Crystal, System, Method, Remark, s-orbital spin population in the atom's PAW sphere [electrons], α minus β p-electron population in the atom's PAW sphere [electrons], nd↑ − nd↓ in the atom's PAW sphere [electrons]
a-InGaZnO4 cooled at a rate of 270 × 10¹² K/s, "In atom (neighbours O at 2.07, 2.13, 2.21, 2.29, 2.39 and 2.51 Å; nearest metal Ga at 3.08 Å; 4.06 Å from the defect) at an O vacancy (charge +1; the missing O was bonded to 2 In and 1 Ga; nearest metals Ga at 1.3 Å, In at 2.3 Å, In at 3.0 Å, Zn at 3.1 Å and Zn at 3.6 Å)", r2SCAN meta-GGA, a learned potential made the glass; it may ionize in a larger cell; this form is never the stable one in HSE06, 0.008, 0.002, 0.000